Simulation summary

We ran r2SCAN+rVV10 on Eu3PbN [Pm-3m] and found that its plasma frequency is 1.92 eV, its rms Fermi velocity is 1.39 ×10⁵ m/s, its resistivity times mean free path is 24.4 ×10⁻¹⁶ Ω m² and its spin polarisation of current is 17 %.
When Ti5CrCo6 [Cmmm] is calculated with r²SCAN, the plasma frequency is 2.94 eV, the rms Fermi velocity is 3.28 ×10⁵ m/s, the resistivity times mean free path is 20.2 ×10⁻¹⁶ Ω m², the lowest plasma frequency is 2.55 eV, the highest plasma frequency is 3.17 eV and the resistivity times mean free path along best axis is 17.1 ×10⁻¹⁶ Ω m².
When Sr3Pt4Si2 [C2/m] is calculated with r²SCAN, the plasma frequency is 3.13 eV, the rms Fermi velocity is 4.95 ×10⁵ m/s, the resistivity times mean free path is 27.4 ×10⁻¹⁶ Ω m², the lowest plasma frequency is 1.18 eV, the highest plasma frequency is 4.43 eV and the resistivity times mean free path along best axis is 14.7 ×10⁻¹⁶ Ω m².
We ran r²SCAN on Sc2ZrB6 [P6/mmm] and found that its plasma frequency is 4.89 eV, its rms Fermi velocity is 6.07 ×10⁵ m/s, its resistivity times mean free path is 13.0 ×10⁻¹⁶ Ω m², its lowest plasma frequency is 4.16 eV, its highest plasma frequency is 5.21 eV and its resistivity times mean free path along best axis is 11.2 ×10⁻¹⁶ Ω m².
When Sc4HfN5 [Immm] is calculated with r²SCAN, the plasma frequency is 4.42 eV, the rms Fermi velocity is 7.93 ×10⁵ m/s, the resistivity times mean free path is 20.7 ×10⁻¹⁶ Ω m², the lowest plasma frequency is 4.02 eV, the highest plasma frequency is 4.72 eV and the resistivity times mean free path along best axis is 18.0 ×10⁻¹⁶ Ω m².
When LaIrAuSn2 [P2_1/m] is calculated with r²SCAN, the plasma frequency is 4.50 eV, the rms Fermi velocity is 6.00 ×10⁵ m/s, the resistivity times mean free path is 15.3 ×10⁻¹⁶ Ω m², the lowest plasma frequency is 3.11 eV, the highest plasma frequency is 5.06 eV and the resistivity times mean free path along best axis is 12.5 ×10⁻¹⁶ Ω m².
We ran r²SCAN on LaAg10Al2 [Fmmm] and found that its plasma frequency is 4.36 eV, its rms Fermi velocity is 5.80 ×10⁵ m/s, its resistivity times mean free path is 16.3 ×10⁻¹⁶ Ω m², its lowest plasma frequency is 3.88 eV, its highest plasma frequency is 4.76 eV and its resistivity times mean free path along best axis is 14.1 ×10⁻¹⁶ Ω m².
We ran r²SCAN on CoNi2Ir3 [C2/m] and found that its plasma frequency is 6.47 eV, its rms Fermi velocity is 4.50 ×10⁵ m/s, its resistivity times mean free path is 6.12 ×10⁻¹⁶ Ω m², its lowest plasma frequency is 5.37 eV, its highest plasma frequency is 7.29 eV and its resistivity times mean free path along best axis is 5.14 ×10⁻¹⁶ Ω m².
We ran r²SCAN on BaRhGe [P2_1/c] and found that its plasma frequency is 1.70 eV, its rms Fermi velocity is 3.03 ×10⁵ m/s, its resistivity times mean free path is 55.0 ×10⁻¹⁶ Ω m², its lowest plasma frequency is 1.11 eV, its highest plasma frequency is 2.12 eV and its resistivity times mean free path along best axis is 37.9 ×10⁻¹⁶ Ω m².
We ran r²SCAN on Co2PdP [Cmcm] and found that its plasma frequency is 3.81 eV, its rms Fermi velocity is 3.83 ×10⁵ m/s, its resistivity times mean free path is 14.7 ×10⁻¹⁶ Ω m², its lowest plasma frequency is 3.51 eV, its highest plasma frequency is 4.04 eV and its resistivity times mean free path along best axis is 13.8 ×10⁻¹⁶ Ω m².
When Ti3Si [Pmmn] is calculated with r²SCAN, the plasma frequency is 2.55 eV, the rms Fermi velocity is 2.53 ×10⁵ m/s, the resistivity times mean free path is 20.4 ×10⁻¹⁶ Ω m², the lowest plasma frequency is 2.35 eV, the highest plasma frequency is 2.78 eV and the resistivity times mean free path along best axis is 17.9 ×10⁻¹⁶ Ω m².
When La3Au2Sn4 [C2/m] is calculated with r²SCAN, the plasma frequency is 2.50 eV, the rms Fermi velocity is 3.25 ×10⁵ m/s, the resistivity times mean free path is 27.8 ×10⁻¹⁶ Ω m², the lowest plasma frequency is 2.31 eV, the highest plasma frequency is 2.59 eV and the resistivity times mean free path along best axis is 24.2 ×10⁻¹⁶ Ω m².